Computed values

crystal	symmetry	method	result
Ba<sub>6</sub>PS<sub>4</sub>	Cmcm	r²SCAN+rVV10	density of states at the Fermi level 0.20 per eV per atom
C16H24N6O10	P-1	r²SCAN+SOC	band gap E<sub>g</sub> including spin-orbit coupling (r2SCAN) 1.37 eV
Rb<sub>2</sub>Mg<sub>2</sub>TeO<sub>6</sub>	C2/m	r²SCAN shifted to the HSE06 gap	direct optical absorption onset E<sub>onset</sub> at 1 μm⁻¹ 5.31 eV; calculated absorption onset relative to the band gap 0.51 eV; direct optical absorption onset E<sub>onset</sub> at 10 μm⁻¹ 5.74 eV; coefficient of direct absorption for 589 nm light 0.00 per μm; η<sub>max</sub> of an ideal 0.5 μm thick solar cell (direct transitions only) 0.0 %
SrCa2Ag	Pnma	r2SCAN	saturation magnetization 0.037 T; degree of spin polarisation at the Fermi energy 16 %
KNaSrBr<sub>4</sub>	Imma	r²SCAN+rVV10	n(K 3p) per atom summed over filled states 6.0; occupied K 3p band center relative to the valence band maximum -11.58 eV; n(Br 4p) per atom summed over filled states 5.8; occupied Br 4p band center relative to the valence band maximum -1.02 eV
Li2TlPuCl8	Cmmm	r²SCAN+rVV10	calculated E<sub>gap</sub> 0.12 eV
Ag<sub>3</sub>Sn	Pm-3m	r2SCAN	real part of the dielectric constant at a wavelength of 633 nm -14; imaginary permittivity ε″ at 633 nm 7.3
C<sub>4</sub>H<sub>11</sub>Br<sub>2</sub>N	Pnma	r²SCAN+rVV10	average net Bader charge per C atom 0.21 e; average net Bader charge per H atom 0.09 e; average net Bader charge per N atom -1.04 e; average net Bader charge per Br atom -0.41 e
Hf<sub>2</sub>Ru<sub>5</sub>SiB<sub>2</sub>	P4/mbm	r2SCAN	R at λ = 450 nm 47 %; R at λ = 550 nm 44 %; R at λ = 633 nm 47 %; R at λ = 650 nm 47 %
Cs3Mn2SnBr9	P-3m1	HSE06	max. abs. magnetic moment per Mn atom (within atomic spheres) 4.53 μ_B
Zr<sub>8</sub>Sn	I4/mmm	r2SCAN	CIE L* 80; redness (a*) 0.00; yellowness (b*) 2; C* (CIELAB color) 2
Ga2P3O9F3	P63/m	r²SCAN+SOC	band gap E<sub>g</sub> including spin-orbit coupling (r2SCAN) 5.93 eV
CoTaTe<sub>3</sub>	P2<sub>1</sub>/m	r²SCAN+rVV10	average net Bader charge per Co atom 0.08 e; average net Bader charge per Ta atom 1.38 e; average net Bader charge per Te atom -0.49 e
CsHg<sub>2</sub>Br<sub>5</sub>	P2<sub>1</sub>/m	r²SCAN+rVV10	elastic constant C<sub>44</sub> 4.2 GPa; elastic constant C<sub>55</sub> 5.8 GPa; elastic constant C<sub>66</sub> 5.7 GPa; elastic constant C<sub>15</sub> -0.9 GPa; elastic constant C<sub>25</sub> -0.7 GPa; elastic constant C<sub>35</sub> -1.7 GPa
ZrTiCo	P4/nmm	r2SCAN	average net Bader charge per Zr atom 1.16 e; average net Bader charge per Ti atom 1.10 e; average net Bader charge per Co atom -2.26 e
Ba<sub>2</sub>IrPd<sub>3</sub>Sn<sub>4</sub>	P-4m2	r2SCAN	n(Ba 5p) per atom summed over filled states 6.0; occupied Ba 5p band centre relative to E<sub>F</sub> -13.43 eV; n(Ir 5d) per atom summed over filled states 8.3; occupied Ir 5d band centre relative to E<sub>F</sub> -2.35 eV; n(Pd 4d) per atom summed over filled states 9.4; occupied Pd 4d band centre relative to E<sub>F</sub> -3.15 eV
CuPt2S4	P2/m	r2SCAN	pressure derivative of the band gap 11.5 meV/GPa; calculated band-gap deformation potential dE_g/d ln V -1.15 eV; calculated logarithmic volume derivative of the minimum direct bandgap 0.26 eV; bulk modulus B 100 GPa
CaFe<sub>6</sub>Al<sub>6</sub>	Immm	r2SCAN	elastic constant C<sub>11</sub> 273 GPa; elastic constant C<sub>12</sub> 25.4 GPa; elastic constant C<sub>13</sub> 68.2 GPa; elastic constant C<sub>22</sub> 274 GPa; elastic constant C<sub>23</sub> 11.9 GPa; elastic constant C<sub>33</sub> 275 GPa
La<sub>6</sub>RhIrPt<sub>2</sub>	R3	r2SCAN	unscreened free-electron (Drude) plasma energy 2.13 eV; first (lowest) plasmon energy 10.85 eV; plasmonic quality factor −ε<sub>1</sub>/ε<sub>2</sub> at 633 nm 0.02; solar-weighted absorptance of an optically thick sample 47 %; luminous transmittance of a 10 nm thick film 35 %; width of the hyperbolic region 0.00 eV
Rb<sub>3</sub>NaIr<sub>2</sub>O<sub>9</sub>	P6<sub>3</sub>/mmc	r2SCAN	avg. Bader vol. (Rb) 23.8 Å^3; avg. Bader vol. (Na) 8.0 Å^3; avg. Bader vol. (Ir) 10.3 Å^3; avg. Bader vol. (O) 14.9 Å^3
Cs<sub>2</sub>ThPo<sub>3</sub>	C2/m	r²SCAN+rVV10	average net Bader charge per Cs atom 0.74 e; average net Bader charge per Th atom 1.96 e; average net Bader charge per Po atom -1.14 e
Pr2SiO4Te	Pbcm	r2SCAN	d<sub>NN</sub>(Si–O) 1.63 Å; d<sub>NN</sub>(Pr–O) 2.49 Å; d<sub>NN</sub>(Pr–Te) 3.20 Å
MgAu<sub>8</sub>Al<sub>2</sub>	C2/m	r2SCAN	plasma frequency 5.84 eV; root-mean-square Fermi velocity 9.93 ×10⁵ m/s; product of electrical resistivity ρ and carrier mean free path λ 15.3 ×10⁻¹⁶ Ω m²; smallest principal plasma frequency 5.30 eV; largest principal plasma frequency 6.14 eV; ρ<sub>0λ</sub> along the best axis 14.2 ×10⁻¹⁶ Ω m²
NaCdAlF6	Pnma	r2SCAN	density-of-states mass of conduction electrons 0.69 mₑ; effective DOS N<sub>c</sub> (T = 300 K) 1.5e+19 cm^-3; ΔE to next CB 0.47 eV; effective hole mass 23 mₑ; valence-band density-of-states effective mass 22 mₑ; effective density of states in the valence band at 300 K 2.5e+21 cm^-3